Computed values

NiCo(TeO3)2 (C2, #5) was studied in r²SCAN+U, where its Co quadrupolar coupling magnitude equals 44.8 MHz, its highest ν_NQR(Co) equals 8.89 MHz, its Vzz(Te) equals -48.6 ×10²¹ V/m² and its EFG asymmetry parameter η at the Te site equals 0.25.

TiAu4Al (C2/m, #12) was studied in r2SCAN, where its Al quadrupolar coupling magnitude equals 3.39 MHz and its highest ν_NQR(Al) equals 0.945 MHz.